DFT results

MACE-MPA-0+D3(BJ) (machine-learned potential) predicts that α-trisilicon tetranitride (+1.5% uniaxial strain along [1-100]) has a strain energy Es of 2.512 meV/atom and a uniaxial stress (tension positive) of 5.189 GPa.